Computed values

amorphous 1:1:4 indium-gallium-zinc oxide, O atom (bonded to 1 Ga and 3 Zn; to 1 Ga and 2 Zn without the defect; 2.69 Å from the defect) at interstitial H (charge -1; as H on metal; nearest metals Zn at 1.9 Å, In at 1.9 Å, Zn at 2.2 Å, Zn at 2.5 Å and Zn at 3.2 Å) by LAK on r²SCAN geometries (remark: such values missed their lab check; a learned potential made the glass; usually not the lowest form at this charge; includes a lasting rearrangement of the glass) -> nuclear quadrupole coupling constant C_Q of ¹⁷O 3.45 MHz
amorphous 3:2:1 indium-gallium-zinc oxide, O atom (neighbours In at 2.04 Å (which has 6 O), In at 2.07 Å (5 O), In at 2.12 Å (6 O); 2.58 Å from the defect) at an O vacancy (charge 0; the missing O was bonded to 3 In and 1 Ga; nearest metals Ga at 1.6 Å, In at 2.0 Å, In at 2.6 Å, In at 2.6 Å and In at 3.6 Å), 1 eV smearing, energy calibration from the experimental ZnO peak position by r²SCAN with a full core hole (remark: such values missed their lab check; a learned potential made the glass) -> O K-edge XANES onset energy at σ = 0.25 Mb 531.15 eV, O K-edge absorption centroid position in the 528–548 eV window 538.35 eV, O K-edge XAS peak position (1st of 2 peaks) 532.8 eV, position of the 2nd of 2 oxygen K-edge absorption peaks 538.9 eV
H2O2 adsorbed on bare rutile SnO2(110), coverage 0.78 per nm², intact by ωB97M-V//r²SCAN+rVV10 (remark: depends on the slab's thickness; at best metastable, as a reacted form is lower in r2SCAN+rVV10) -> ΔE_ads (negative means binding) -1.64 eV
zinc and tin co-doped zinc blende GaN, 12.5 at.% Zn and 12.5 at.% Sn on the cation sublattice, fully relaxed, single Ga₃₆Zn₆Sn₆N₄₈ SQS by r²SCAN+rVV10 -> average effective coordination number of Ga 4.0, mean bond length around Ga 1.949 Å, average effective coordination number of Sn 4.0, mean bond length around Sn 2.053 Å, average effective coordination number of Zn 4.0, mean bond length around Zn 2.023 Å
aqueous-phase oxidation of SiH(OH)-Si at its Si-Si bond (edge site, H-passivated Si10 cluster, (100) model) by H₂O₂ with F⁻, +3 explicit H2O, [preassociated etchant] = 1 M, stepwise oxidation by PBE0-D3(BJ)/SMD//B3LYP-D4 (remark: this method missed its lab check; the change with temperature is unreliable) -> log10 of the pseudo-first-order Eyring rate constant per bond in s⁻¹ at 80 °C and 1 mol/L preassociated etchant 2.1
aqueous cleavage of the Zr-O bond of Zr(OH)₃-OZr(OH)₃ (a cluster model of ZrO₂) by oxalic acid, 1 M etchant, 3 more waters treated explicitly, bond from the metal to the incoming group forms first by ωB97M-V/SMD//B3LYP-D4 (remark: this method missed its lab check; the metal has fewer neighbors than in many solids, so may react far more easily than its film; the metal may hold too few waters; ωB97M-V's barriers on metals are below measured ones; forms with a further bridge, which can be much lower, were left out) -> Gibbs free energy barrier at 25 °C (largest rise from the reactants or any preceding minimum, including off-path minima) 50.4 kJ/mol, log₁₀(k_TST/s⁻¹) per bond (25 °C, [etchant] = 1 M) 4.0
freestanding (111)-oriented ZrO₂ thin film 6 cation layers thick, cut from the ferroelectric orthorhombic Pca2_1 phase, polar axis [001], (1×2) slab, 2 OH⁻/H⁺ adsorbed on the positive/negative faces and 1 Zr-site Si per 92 Å² cell, dopants in the first cation layer of the negatively polarized face by r²SCAN on r²SCAN+rVV10 geometries (remark: the same calculation in r2SCAN+rVV10 missed its lab check) -> energy of segregation from the middle of the slab (negative if exothermic) -1.547 eV per Si
β-Si₃N₄(101̄0) surface with 4.5 NH₂ and 4.5 NH groups per nm², surface N atom (bonded to 2 H and Si, and to B of the adsorbate; donating 2 H bonds to N; 0.1 Å above the adsorbate-free surface's top heavy atom) beside intact adsorbed BCl3, adsorption density 0.76 nm⁻² by PBEsol ΔSCF on r²SCAN+rVV10 geometries (remark: its lab check passed, but had no case like this) -> N 1s BE (vs. E_vac of the adsorbate-free surface, one-point calibration to experiment) 403.75 eV, N 1s binding energy shift relative to the substrate peak 2.28 eV
rhombohedral YOF (No. 166), substitutional Br impurity at the O site, at the chemical-potential limit giving the lowest formation energy, Δμ(Br) = -3.09 eV, Δμ(O) = -6.61 eV (elemental references) by r²SCAN with HSE06 band edges (remark: not converged with the cell's size; not checked against measurements) -> charge-state +1 formation energy (EF at the VB maximum) -1.50 eV, charge-state -1 formation energy (EF at the VB maximum) 9.92 eV, defect formation energy at mid-gap 1.82 eV
a shorted capacitor of polar (Pca21) ZrO2 (111) between Ru(0001) electrodes, 6 cation planes thick, hcp Ru strained to fit the film, abrupt single-domain model, polarization counted from cubic fluorite, with 1/2 H added for each outermost cation at its top interface by r²SCAN+rVV10 (remark: not checked against measurements; such voltages were far off in lab checks, mostly with the wrong sign) -> built-in potential at zero displacement field (top minus bottom electron barrier) -0.02 V
the product complex of the gas-phase protolysis Mo((CH3)3CN)2(N(CH3)2)2 + H2O2 → Mo((CH3)3CN)2(N(CH3)2)(OOH) + HN(CH3)2, singlet by ωB97M-V//ωB97X-D3(BJ) (remark: not checked against measurements) -> relative enthalpy at 298 K (vs. separated reactants) -89.9 kJ/mol
m-ZrO₂, Hf-La pair (Hf_Zr–La_Zr), charge 0, spin 1/2, about C1 symmetry, nucleus: Zr with 7 O at 2.03 to 2.33 Å, 3.9 Å from the atom with the most spin by r²SCAN on HSE06 geometries (remark: a lower, rearranged state exists) -> CQ(⁹¹Zr) 22.1 MHz, Voronoi spin population of the atom 0.004 electrons
Ta (No. 229), randomly distributed substitutional Ti on Ta sites, 6.0 defects per 100 lattice sites by DFT (PBEsol) -> d_min(Ti–Ti) 2.84 Å, closest Ti···Ta contact 2.81 Å, d_min(Ta–Ta) 2.80 Å
bare molybdenum (110) substrate, band of the antisymmetric W-F stretch of F bonded to Mo and W (2 modes per cell) at the reacting site after the step WF6 → WF5* + F*, 1.1 nm² per periodic cell by r²SCAN+rVV10 (remark: such values missed their lab check in r2SCAN+rVV10; the product may have lower forms) -> intensity-weighted average harmonic wavenumber 508 1/cm
HfSiO4 (I41/amd), vanadium (V, which isn't a vacancy) on Hf's site, charge -1, spin 1, about Cs symmetry, nucleus: V with 7 O at 2.01 to 2.28 Å, part of the defect and with the most spin by r²SCAN on HSE06 geometries -> Voronoi spin population of the atom 1.890 electrons
freestanding (101)-oriented tetragonal Hf₀.₅Zr₀.₅O₂ (P42/nmc) thin film with a thickness of 6 cation layers, indexed on a 3.6 × 3.6 × 5.2 Å cell, Hf and Zr in alternate planes, with 2 H2O taken up on each face, doped with 1 Ge for Hf per 45 Å² cell, dopants in the outermost cation layer at the face with the higher vacuum level before doping by r²SCAN on r²SCAN+rVV10 geometries (remark: not checked against measurements) -> solution energy E_sol of Ge from rutile-type GeO₂, with release of monoclinic HfO₂ -0.051 eV per Ge
bare Pt(111) slab, O atom (bonded to H and C, and to Pt of the surface) of intact adsorbed iPrOH, adsorption density 0.94 nm⁻² by r²SCAN ΔSCF on r²SCAN+rVV10 geometries (remark: not checked against measurements) -> core-level O 1s binding-energy shift (relative to O bonded to H and C in gaseous iPrOH, after adding the adsorbate-free surface's work function) -0.60 eV, initial-state part of the O 1s shift (relative to O bonded to H and C in gaseous iPrOH, after adding the adsorbate-free surface's work function) 2.74 eV, final-state (screening) part of the O 1s shift (relative to O bonded to H and C in gaseous iPrOH, after adding the adsorbate-free surface's work function) -3.34 eV
one additional Ag atom in an H-free amorphous SiOC network with 9% C, charge state q = +1, arithmetic mean over cells by r2SCAN meta-GGA (remark: not checked against measurements; the glass is a bond-switching model) -> overall barrier to travel 10 Å from the most stable position 0.73 eV
TaN (No. 187), I bound to the N vacancy by RPBE on rescaled r²SCAN geometries (remark: not checked against measurements; the small cell strains the interstitial, raising its energy; the small cell strains the trapped impurity, raising its energy) -> common logarithm of the vacancy content per matrix atom that puts half of the I in I–vacancy complexes at 100 °C -103.2, common logarithm of the vacancy content per matrix atom that puts half of the I in I–vacancy complexes at 400 °C -57.0, common logarithm of the vacancy content per matrix atom that puts half of the I in I–vacancy complexes at 800 °C -35.6
Ge–Si bond oxidation in Ge(OH)₃-SiH₃ (SiGe model cluster) by aqueous HO₂⁻, explicit solvation by 3 extra waters, 1 molar etchant, oxidation in more than one elementary step by ωB97M-V/C-PCM//B3LYP-D4 (remark: this method missed its lab check; the change with temperature is unreliable; ωB97M-V's barriers for Ge and SiGe are far above those from measured etch rates) -> log₁₀(k_TST/s⁻¹) per bond (80 °C, [etchant] = 1 M) 0.6
cluster of 6 Zn atoms on a single layer of 1T-PtSe₂, no reaction with the surface by r²SCAN+rVV10 (remark: this method missed its lab check; a larger cell may hold a lower, longer shape; the flat form isn't level) -> energy change on going from the flat-lying to the heaped or upright form 0.33 eV
amorphous In-Zn oxide (In:Zn = 5:1), In atom (bonded to 6 O; to 5 O without the defect; 3.50 Å from the defect) at interstitial H (charge -1; as a hydroxyl; nearest metals Zn at 2.2 Å, In at 2.4 Å, In at 2.5 Å, In at 2.7 Å and In at 3.1 Å) by HSE06 on r²SCAN geometries (remark: such values missed their lab check, which had only other elements; a learned potential made the glass; the structure isn't a minimum in HSE06; it may ionize in a larger cell; metals trap two of the electrons, and in HSE06 such forms are almost never as stable as charge +1; includes a lasting rearrangement of the glass) -> indium-115 quadrupolar coupling C_Q -265 MHz
reaction Al(dmap)Cl* → AlCl* + dmap* on Al/Cu-terminated θ-CuAl2(101), dmap: 1-dimethylamino-2-propoxide by harmonic transition-state theory on r²SCAN+rVV10//rev-vdW-DF2 (remark: the same calculation in rev-vdW-DF2 missed its lab check on barriers) -> log10 kf(200 °C) in s⁻¹ -2.4, log10 kf(300 °C) in s⁻¹ 0.4, log10 kf(400 °C) in s⁻¹ 2.3, 300 °C reverse rate constant per site at unit coverages, log10(k/s⁻¹) 6.8
HfZrO4 (Pc), Ta on Hf's site next to interstitial O, polar orthorhombic phase, Hf and Zr in alternate (001) planes, charge -2, spin 1/2, about C1 symmetry, nucleus: Ta with 8 O at 2.00 to 2.65 Å, part of the defect and with the most spin by DD-PBE0 on HSE06 geometries (remark: transition-metal guests' couplings missed their lab check; the orbital term is left out, and may be large; the isotropic part lacks core polarization) -> ¹⁸¹Ta anisotropic hyperfine parameter b (A∥ = a + 2b) 57.6 MHz
wurtzite AlN, Mg-Zn pair (Mg_Al–Zn_Al), charge -1, spin 1/2, about Cs symmetry, nucleus: Al with 4 N at 1.86 to 1.90 Å, 1.86 Å from the atom with the most spin, mean of 2 alike by HSE06 hybrid DFT (remark: the isotropic part lacks core polarization) -> ²⁷Al Fermi contact coupling A_iso -24.5 MHz, ²⁷Al anisotropic hyperfine constant b (A∥ = a + 2b) 0.70 MHz
an O dangling bond (backed by one Hf) with Cl in place of the O near the interface of amorphous HfO2 on monolayer WS2, 2.0 Å into the amorphous HfO2 from interface 1 by r²SCAN+rVV10 (remark: one site in one model; not checked against measurements) -> passivation reaction energy (negative if exothermic) exchanging atoms with Cl2 molecules and O2 molecules (Fermi level at mid-gap of monolayer WS2) -0.64 eV
normal Al-O bond close to the 4H-SiC(0001)/Al₂O₃ interface, 1.3 Å into the amorphous Al2O3 from interface 1, the Si face, (0001), of 4H-SiC against Al2O3, total charge 0, reaction: among the atoms of Al-O + HF, a step that breaks O-H and forms O-H by r²SCAN+rVV10 (remark: one path at one site in one model; not checked against measurements) -> reaction energy, ΔE 0.39 eV
β-Ga2O3 (C2/m), Be on Ga's site next to Fe on Ga's site, charge -1, spin 5/2, on the Ga site with 4 O at a mean 1.84 Å and the Ga site with 6 O at a mean 2.00 Å, about C1 symmetry, nucleus: Be with 4 O at 1.65 to 1.81 Å, part of the defect, 3.17 Å from the atom with the most spin by HSE06 hybrid DFT -> principal ⁹Be hyperfine coupling smallest in magnitude 0.03 MHz, ⁹Be hyperfine eigenvalue with the intermediate magnitude 0.12 MHz, principal hyperfine value of Be-9, largest in magnitude -1.02 MHz
amorphous Ga-Zn oxide (Ga:Zn = 1:2), O atom (bonded to 1 Ga and 2 Zn; 2.52 Å from the defect) at an O vacancy (charge 0; the missing O was bonded to 4 Zn; nearest metals Zn at 1.7 Å, Zn at 1.8 Å, Zn at 2.0 Å, Zn at 3.1 Å and Zn at 3.3 Å) by r2SCAN meta-GGA (remark: not checked against measurements; a learned potential made the glass; with the core hole its sign may differ) -> initial-state oxygen 1s core-electron binding energy minus its mean value in the film without defects -0.44 eV, initial-state O 1s core-level shift (CLS) from the same atom's binding energy in the pristine structure -0.21 eV
oxidation of the Si–Si bond in the silicon cluster model Si(SiH₃)₃-SiH₃ by ClO⁻ in aqueous solution, explicit solvation by 3 extra waters, 1 molar etchant, oxidation in more than one elementary step by ωB97M-V/C-PCM//B3LYP-D4 (remark: this method missed its lab check; only the oxidant's O transfer was searched, and its Cl transfer may be much faster) -> overall free-energy barrier ΔG‡ (25 °C, largest climb from the reactants or any earlier minimum) 52.0 kJ/mol, log₁₀(k_TST/s⁻¹) per bond (25 °C, [etchant] = 1 M) 3.7
(2×2)-O/Ru(0001), 0.25 ML in hcp hollow sites, band of the skeletal bend at C bonded to two C and three Ru (one mode per cell) at the reacting site after the step RuCp2 → C10H9Ru* + H* (RuCp2 dissociates at a C-H bond of a ring), 1.0 nm² per periodic cell by r²SCAN+rVV10 (remark: not checked against measurements; the product may have lower forms) -> absolute IR intensity A per cell (E-field perpendicular to the surface) 0.0 km/mol
gas-phase dissociative ionization e⁻ + Ti(NCO)(NMe2)3 → Ti(NCO)(NMe2)2⁺ + NMe2 + 2 e⁻ by r²SCAN-D4//ωB97X-D3(BJ) (remark: not checked against measurements) -> thermochemical threshold Eth(0 K) 9.57 eV